Calculated properties

Calculations on an In atom (neighbours O at 2.07, 2.08, 2.15, 2.19 and 2.30 Å; nearest metal Ga at 3.04 Å; 4.04 Å from the defect) at an O vacancy (charge +1; the missing O was bonded to 1 In, 1 Ga and 1 Zn; nearest metals Ga at 1.9 Å, In at 2.1 Å, Zn at 2.2 Å, Ga at 3.6 Å and Ga at 3.7 Å) in a-InGaZnO₄ (cooling rate 3 K/ps) with LAK on r2SCAN geometries (remark: not checked against measurements; a learned potential made the glass; the isotropic part lacks core polarization; this form is never the stable one in HSE06) yield an a_iso(¹¹⁵In) of 35.0 MHz, a principal ¹¹⁵In hyperfine coupling constant of least magnitude of 34.6 MHz, a principal value of A(¹¹⁵In) with the second-largest magnitude of 34.9 MHz and a largest-magnitude eigenvalue of the In-115 hyperfine matrix of 35.4 MHz.
Calculations on an In atom (neighbours O at 2.05, 2.12, 2.16, 2.19 and 2.23 Å; H at 2.02 Å; nearest metal Zn at 3.01 Å; 2.02 Å from the defect) at interstitial H (charge 0; as H on metal; nearest metals Zn at 1.8 Å, Zn at 1.9 Å, In at 2.0 Å, Zn at 2.4 Å and Ga at 3.2 Å) in a-InGaZnO (In:Ga:Zn = 2:1:1) with r²SCAN (remark: a learned potential made the glass; this method's Ga and In couplings were 30 to 70% too small in two measured radicals; the isotropic part lacks core polarization; this form is never the stable one in HSE06) yield an a_iso(¹¹⁵In) of -134 MHz, a principal ¹¹⁵In hyperfine coupling constant of least magnitude of -104 MHz, a principal value of A(¹¹⁵In) with the second-largest magnitude of -147 MHz and a largest-magnitude eigenvalue of the In-115 hyperfine matrix of -151 MHz.
With LAK on r2SCAN geometries, we obtain for an In atom (neighbours O at 2.07, 2.11, 2.12, 2.18 and 2.52 Å; nearest metal In at 3.10 Å; 2.43 Å from the defect) at an O vacancy (charge +1; the missing O was bonded to 4 In; nearest metals In at 2.1 Å, In at 2.3 Å, In at 2.4 Å, In at 2.4 Å and Zn at 3.3 Å) in a-In-Zn-O (cation ratio In:Zn = 1:1) (remark: not checked against measurements; a learned potential made the glass; it may ionize in a larger cell; the isotropic part lacks core polarization; this form is never the stable one in HSE06) an a_iso(¹¹⁵In) of 169 MHz, a principal ¹¹⁵In hyperfine coupling constant of least magnitude of 164 MHz, a principal value of A(¹¹⁵In) with the second-largest magnitude of 165 MHz and a largest-magnitude eigenvalue of the In-115 hyperfine matrix of 177 MHz.
Calculations on an In atom (neighbours O at 2.13, 2.13, 2.15, 2.17 and 2.18 Å; nearest metal Zn at 2.97 Å; 5.35 Å from the defect) at an O vacancy (charge +1; the missing O was bonded to 4 Zn; nearest metals Zn at 1.9 Å, Zn at 1.9 Å, Zn at 2.0 Å, Zn at 2.1 Å and Zn at 3.5 Å) in a-In-Zn-O (cation ratio In:Zn = 1:5) with LAK on r2SCAN geometries (remark: not checked against measurements; a learned potential made the glass; it may ionize in a larger cell; the isotropic part lacks core polarization; this form is never the stable one in HSE06) yield an a_iso(¹¹⁵In) of 39.2 MHz, a principal ¹¹⁵In hyperfine coupling constant of least magnitude of 38.4 MHz, a principal value of A(¹¹⁵In) with the second-largest magnitude of 38.5 MHz and a largest-magnitude eigenvalue of the In-115 hyperfine matrix of 40.9 MHz.
Calculations on an In atom (neighbours O at 2.09, 2.14, 2.21, 2.22, 2.23 and 2.33 Å; nearest metal Zn at 3.05 Å; 3.71 Å from the defect) at interstitial H (charge 0; as H on metal; nearest metals Zn at 1.7 Å, In at 2.2 Å, Zn at 2.3 Å, Zn at 2.7 Å and In at 3.2 Å) in a-In-Zn-O (cation ratio In:Zn = 1:2) with r²SCAN (remark: a learned potential made the glass; the structure isn't a minimum in HSE06; this method's Ga and In couplings were 30 to 70% too small in two measured radicals; the isotropic part lacks core polarization; this form is never the stable one in HSE06) yield an a_iso(¹¹⁵In) of -36.7 MHz, a principal ¹¹⁵In hyperfine coupling constant of least magnitude of -36.2 MHz, a principal value of A(¹¹⁵In) with the second-largest magnitude of -36.7 MHz and a largest-magnitude eigenvalue of the In-115 hyperfine matrix of -37.0 MHz.
Calculations on an In atom (neighbours O at 2.09, 2.11, 2.16, 2.20 and 2.21 Å; nearest metal In at 3.03 Å; 6.34 Å from the defect) at an O vacancy holding one H (charge 0; as H on metal; the missing O was bonded to 2 Ga and 1 Zn; nearest metals In at 1.9 Å, Zn at 2.2 Å, Ga at 2.7 Å, In at 3.0 Å and Ga at 3.1 Å) in a-InGaZnO (In:Ga:Zn = 1:1:2) with HSE06 on r2SCAN geometries (remark: not checked against measurements; a learned potential made the glass; it may ionize in a larger cell; this method's Ga and In couplings were 30 to 70% too small in two measured radicals; the isotropic part lacks core polarization; this form is never the stable one in HSE06) yield an a_iso(¹¹⁵In) of 36.7 MHz, a principal ¹¹⁵In hyperfine coupling constant of least magnitude of 36.3 MHz, a principal value of A(¹¹⁵In) with the second-largest magnitude of 36.3 MHz and a largest-magnitude eigenvalue of the In-115 hyperfine matrix of 37.5 MHz.
Calculations on an In atom (neighbours O at 2.11, 2.15, 2.19, 2.23, 2.25 and 2.49 Å; nearest metal Ga at 3.20 Å; 4.5 Å from the defect) at an O vacancy holding one H (charge 0; as H on metal; the missing O was bonded to 1 In, 1 Ga and 1 Zn; nearest metals Ga at 1.8 Å, In at 2.1 Å, Zn at 2.5 Å, Ga at 2.9 Å and Zn at 3.1 Å) in a-InGaZnO (In:Ga:Zn = 1:2:1) with LAK on r2SCAN geometries (remark: not checked against measurements; a learned potential made the glass; it may ionize in a larger cell; the isotropic part lacks core polarization; this form is never the stable one in HSE06) yield an a_iso(¹¹⁵In) of 210 MHz, a principal ¹¹⁵In hyperfine coupling constant of least magnitude of 206 MHz, a principal value of A(¹¹⁵In) with the second-largest magnitude of 206 MHz and a largest-magnitude eigenvalue of the In-115 hyperfine matrix of 218 MHz.
With HSE06 on r2SCAN geometries, we obtain for an In atom (neighbours O at 2.07, 2.10, 2.17, 2.19 and 2.44 Å; nearest metal Ga at 3.13 Å; 2.13 Å from the defect) at an O vacancy (charge +1; the missing O was bonded to 1 In and 2 Ga; nearest metals Ga at 1.8 Å, In at 2.1 Å, Ga at 2.6 Å, Ga at 3.4 Å and Ga at 3.7 Å) in a-InGaZnO (In:Ga:Zn = 2:3:1) (remark: not checked against measurements; a learned potential made the glass; this method's Ga and In couplings were 30 to 70% too small in two measured radicals; the isotropic part lacks core polarization; this form is never the stable one in HSE06) an a_iso(¹¹⁵In) of 1681 MHz, a principal ¹¹⁵In hyperfine coupling constant of least magnitude of 1632 MHz, a principal value of A(¹¹⁵In) with the second-largest magnitude of 1639 MHz and a largest-magnitude eigenvalue of the In-115 hyperfine matrix of 1773 MHz.
Calculations on an In atom (neighbours O at 2.10, 2.14, 2.15, 2.16 and 2.36 Å; nearest metal In at 3.23 Å; 3.93 Å from the defect) at an O vacancy holding one H (charge 0; as H on metal; the missing O was bonded to 2 In and 2 Zn; nearest metals In at 1.9 Å, In at 2.2 Å, Zn at 2.3 Å, Zn at 2.5 Å and In at 3.5 Å) in a-InGaZnO (In:Ga:Zn = 1:1:4) with LAK on r2SCAN geometries (remark: not checked against measurements; a learned potential made the glass; it may ionize in a larger cell; the isotropic part lacks core polarization; this form is never the stable one in HSE06) yield an a_iso(¹¹⁵In) of 42.3 MHz, a principal ¹¹⁵In hyperfine coupling constant of least magnitude of 41.0 MHz, a principal value of A(¹¹⁵In) with the second-largest magnitude of 41.2 MHz and a largest-magnitude eigenvalue of the In-115 hyperfine matrix of 44.7 MHz.